PET-OMat-S (machine-learned potential) predicts that CaZnVO₄ (Imma) (remark: doubtful: the cell and its end members may not have kept one structure) has a ΔH_mix relative to Ca₂VO₄ (Fd-3m) and Zn₂VO₄ (Fd-3m) of 11.84 meV per atom.